Simulation summary

rev-vdW-DF2 on r2SCAN+rVV10 geometries run on HfSiO₄ glass, reaction Hf-O + H2S → Hf-SH + H-O of one molecule with one Hf-O bond, at one 2.09 Å bond picked for a low transition state, with the attacked Hf bonded to 6 O, and the leaving O to 3 Hf at angles of 97° and 151° to the bond (remark: not checked against measurements; a learned potential made the glass; the search is unsure in glasses with a metal) finished: energy of the pre-reaction complex relative to the gas-phase molecule and the bare glass = -0.85 eV